Computed values

F/c-TaN(100) (cubic phase) with 2.6 F atoms nm⁻² adsorbed on the originally clean surface, removal of one surface atom as TaF(g), 0.77 nm² cell
functional: RPBE//r2SCAN+rVV10
remark: not checked against measurements; an upper bound; r2SCAN+rVV10's magnetism here may be an artefact; the starting surface has a lower form
removal energy (at the easiest site found, with any ligands taken from the surface): 6.93 eV

fluorinated (-111) surface of monoclinic HfO2 with 18.3 F atoms per nm², surface Hf atom (bonded to 5 F and O, and to N of the adsorbate; 0.7 Å below the adsorbate-free surface's top heavy atom) beside intact adsorbed ZrCp(NMe2)3, coverage 0.76 per nm²
functional: r2SCAN ΔSCF on r2SCAN+rVV10 geometries
remark: its lab check passed, but had no case like this; the surface is metastable, as it has a lower form; partly dissociated, with a bond stretched by over 18%; a bond of the surface opens; less sure, as electrons probably drifted into a level that the hole pulls down; less sure for a transition metal in a compound
core-level Hf 4f7/2 binding-energy shift (relative to the substrate's own line): 1.49 eV
final-state (screening) part of the Hf 4f7/2 shift (relative to the substrate's own line): 0.21 eV

Mn cluster with 2 atoms on Mo(110), lowest form found, unreacted with the surface
functional: RPBE
remark: the same calculation in r2SCAN+rVV10 missed its lab check
binding energy per atom against isolated adatoms (positive if bound): 0.11 eV
energy to detach one atom as an isolated adatom: 0.22 eV
binding energy per atom against free atoms (positive if bound): 2.96 eV

scission of surface-bound RhCl(PF3)2 into surface-bound RhCl(PF3) and PF3 on Rh(211) predosed with O to 7.9 atoms/nm², 1.78 nm² cell
functional: harmonic transition-state theory on optB88-vdW//rev-vdW-DF2
remark: the same calculation in rev-vdW-DF2 missed its lab check on clean surfaces' barriers; the barrier may be far too high, as the path may not begin at the reactant's lowest pose; the layer rearranges into a higher form than its reference, and a lower one may exist; may be too fast, as any rise to the separated fragments isn't counted
log10 of the reaction probability per collision from the gas (300 °C, if the layer doesn't block it): 0.0

a-La2O3/a-HfO2 interface with a nearby oxygen vacancy, 5.7 Å into the amorphous La2O3 from interface 1, total charge +1, reaction: H in the O vacancy → the vacancy + H on a nearby anion
functional: HSE06 + transition-state theory with a kT/h prefactor
remark: one path at one site in one model; not checked against measurements
log10 of the zero-point-corrected forward rate per second (at 125 °C): -15.1
log10 of the zero-point-corrected forward rate per second (at 400 °C): -3.4
log10 of the zero-point-corrected reverse rate per second (at 125 °C): 9.7
log10 of the zero-point-corrected reverse rate per second (at 400 °C): 11.3

amorphous Ga-Zn-O with Ga:Zn = 5:1, O atom (bonded to 3 Ga; 3.02 Å from the defect) at an O vacancy holding one H (charge -1; as H on metal; the missing O was bonded to 2 Ga and 1 Zn; nearest metals Ga at 1.6 Å, Ga at 1.6 Å, Zn at 2.3 Å, Ga at 2.9 Å and Ga at 3.1 Å)
functional: LAK on r2SCAN geometries
remark: such values missed their lab check; a learned potential made the glass; metals trap two of the electrons
quadrupole coupling C_Q of ¹⁷O: 5.73 MHz

perovskite BaTiO3 with 1 Na for Ba and 1 Nb for Ti in 8 formula units, one quasi-random cell, stress-free, space group R3m
functional: r2SCAN+rVV10
remark: not checked against measurements
calculated band gap: 2.52 eV

Si vacancy near the interface of SiO2 on the polar faces of 4H-SiC (model 4), 1.3 Å into the 4H-SiC from interface 2, the C face, (000-1), of 4H-SiC against SiO2, at a site bonded to 4 C
functional: HSE06
remark: one site in one model; the defect moves or rebonds away from this site
net spin moment (charge state +1): 1 μB
shortest distance across the vacancy, C-C (charge state +1): 1.56 Å
largest Hirshfeld spin of one atom, on C (charge state +1): 0.49 μB

glassy In2O3, In atom (bonded to 4 O; 3.77 Å from the defect) at an O vacancy (charge 0; the missing O was bonded to 3 In; nearest metals In at 1.8 Å, In at 2.0 Å, In at 2.6 Å, In at 3.5 Å and In at 3.8 Å)
functional: r2SCAN
remark: not checked against measurements; a learned potential made the glass; the structure isn't a minimum in HSE06; with the core hole its sign may differ
initial-state In 1s binding-energy shift (relative to its element's mean in the defect-free film): -0.03 eV
initial-state In 1s binding-energy shift (relative to the same atom without the defect): 0.15 eV

clean Si0.5Ge0.5(100)-p(2×2) with asymmetric dimers after uptake of 3.3 O/nm², 1.23 nm² cell
functional: RPBE//r2SCAN+rVV10
remark: a rebuilt layer, which a real surface needn't reach; one random arrangement of the alloy; r2SCAN+rVV10 missed its lab check on level shifts
shift of the vacuum level from the unmodified surface (against the potential deep in the slab): 0.20 eV

a 6-atom Ru cluster on Si(111), with one CH3 on each top Si atom, lowest form found, unreacted with the surface
functional: HSE06+D3(BJ)//r2SCAN+rVV10
remark: the same calculation in r2SCAN+rVV10 missed its lab check; may include a change of the surface itself; an atom lies within the surface; the lowest form lies wholly beneath the top layer; the program warned about an electronic state; the flat form isn't level
binding energy per atom against free atoms (positive if bound): 5.80 eV
energy to split into adsorbed clusters of 4 and 2 atoms: 3.25 eV

fourth transition state in the aqueous cleavage of the Si-O bond of Si(OSiH3)2(O⁻)-OSiH3 (a cluster model of SiO2 in an alkali) by water (helped by H3PO4), 3 further explicit waters, etchant at 1 mol/L, associative path; at this point: Si-O breaks
functional: ωB97M-V/SMD//B3LYP-D4
Si-O Wiberg bond order (bond to the leaving group): 0.23
intrinsic atomic orbital charge on the central Si: 1.88 e
intrinsic atomic orbital charge on the leaving O: -0.86 e

N diffusion in bulk W
functional: r2SCAN
remark: this method missed its lab check
activation energy including any defect formation: 0.82 eV

unmodified tantalum (110), ordered monolayer of the alcohol C10H5F17O (R-OH → RO* + ½ H2, R = 1H,1H,2H,2H-perfluorodecyl), 3.26 molecules per nm², 1 per cell
functional: BEEF-vdW on rev-vdW-DF2 geometries
remark: this kind of calculation missed its lab check; such changes were mostly too negative
change in work function on coating: 0.05 eV

hydroxylated h-La2O3(0001) with 10.0 OH nm⁻², adsorbed product of the step O-Ti(NMe2)3* + H2O → O-Ti(NMe2)2(OH)* + HNMe2 (earlier: Ti(NMe2)4 binds at O-H and loses NMe2 as HNMe2), coverage 0.83 per nm²
functional: r2SCAN on r2SCAN+rVV10 geometries
remark: one of several forms of this termination; the surface is metastable, as it has a lower form; the product may have lower forms
shift of the vacuum level by the adsorbate (relative to the adsorbate-free surface): 0.46 eV

(110)-oriented germanium in which every top surface atom carries one H atom, etch step (*Ge)(*GeH)2Ge• + CHF3(g) → (*Ge)(*GeH)2GeF + CHF2(g) (the dangling bond taking F from CHF3), 1.36 nm² cell
functional: r2SCAN+rVV10
length of the new Ge-F bond in the product: 1.78 Å

amorphous In-Ga-O with In:Ga = 2:1, O atom (neighbours Ga at 1.88 Å (which has 4 O), In at 2.18 Å (5 O), In at 2.19 Å (6 O), In at 2.22 Å (5 O); 3.11 Å from the defect) at interstitial H (charge -1; as H on metal; nearest metals In at 1.9 Å, In at 2.3 Å, Ga at 3.0 Å, Ga at 3.1 Å and In at 3.2 Å)
functional: HSE06 on r2SCAN geometries
remark: such values missed their lab check; a learned potential made the glass; usually not the lowest form at this charge
quadrupole coupling C_Q of ¹⁷O: -2.37 MHz
field-gradient asymmetry η: 0.70

amorphous In-Ga-Zn oxide (In:Ga:Zn = 2:1:3), Zn atom (bonded to 4 O; 3.26 Å from the defect) at interstitial H (charge +1; as a hydroxyl; nearest metals Zn at 2.4 Å, Ga at 2.4 Å, In at 2.4 Å, Zn at 2.6 Å and In at 2.7 Å)
functional: LAK on r2SCAN geometries
remark: such values missed their lab check; a learned potential made the glass; includes a lasting rearrangement of the glass
quadrupole coupling C_Q of ⁶⁷Zn: 9.7 MHz

low-cristobalite SiO2(101) with 4.9 single silanol groups per square nanometre, reaction O-Co(C5H5)* + iPrOH → O-Co(OiPr)* + CpH (co-reactant's ligand exchange; following O-H* + CoCp2 → O-Co(C5H5)* + CpH; the grafted Co is bonded to one O and one OH of the surface), 1.63 nm² cell
functional: RPBE//r2SCAN+rVV10
remark: r2SCAN+rVV10 missed its lab check on barriers; a second program differs on some of this step's energies; the reference surface isn't in its lowest form; the reference surface relaxed to a lower form
activation barrier (from the adsorbed state): 1.43 eV
transition-state energy (relative to the separated reactants): 1.07 eV
reverse barrier (from an intermediate): 0.85 eV
overall barrier (largest rise from any state to a later one, desorption included): 1.43 eV

Y,W co-doped antipolar orthorhombic Pbca ZrO2 with 12.5% Y and 6.25% W on the cation sites, stress-free, one quasi-random Zr26Y4W2O64 cell
functional: HSE06 on r2SCAN+rVV10 geometries
remark: not checked against measurements
energy relative to the polar Pca21 phase: 1.5 meV per formula unit

cubic Y2O3, yttrium-site copper, charge 0, spin 1, on the Y site with 6 O at a mean 2.28 Å, about S6 symmetry, nucleus: Y with 6 O at 2.25 to 2.32 Å, 3.44 Å from the atom with the most spin, mean of 6 alike
functional: r2SCAN on HSE06 geometries
remark: hardly checked against measurements for such a metal; the isotropic part lacks core polarization
isotropic ⁸⁹Y hyperfine coupling a: 1.14 MHz
axial ⁸⁹Y hyperfine coupling b (A∥ = a + 2b): -0.14 MHz

NO on Ir(111) in the presence of preadsorbed EtCp (1.9 ligands/nm²), 1.61 nm² cell
functional: RPBE//rev-vdW-DF2
remark: the same calculation in rev-vdW-DF2 missed its lab check on clean surfaces; the layer rearranges into a lower form than its reference; the clean surface's cell may differ in width
change in adsorption energy from the clean surface (positive if weaker): 0.04 eV

near-surface outward diffusion of atomic O in the Al-terminated NiAl(100) slab, 1.5 O atoms/nm², from its most stable site 2.15 to 4.3 Å deep to that up to 2.15 Å deep
functional: r2SCAN+rVV10 + harmonic transition-state theory on rescaled rev-vdW-DF2 geometries and vibrations
remark: not checked against measurements
log10 of the rate constant in s⁻¹ (200 °C): 12.2
log10 of the rate constant in s⁻¹ (300 °C): 12.3
log10 of the rate constant in s⁻¹ (400 °C): 12.5

GaN, complex of gallium-site silicon and gallium-site iron, in its lowest form at each charge
functional: DD-r2SCAN
remark: not checked against measurements
lowest principal value of the elastic dipole (positive if it expands the crystal) (charge 0): -4.6 eV
middle principal value of the elastic dipole (positive if it expands the crystal) (charge 0): -3.7 eV
highest principal value of the elastic dipole (positive if it expands the crystal) (charge 0): -1.4 eV